A neutral C-site vacancy (V_C) (site 3 of 6) in SnSi5C6 [No. 156] (48-atom cell) was studied in HSE06, where its calculated E_gap (HOMO-LUMO) equals 0.000 eV.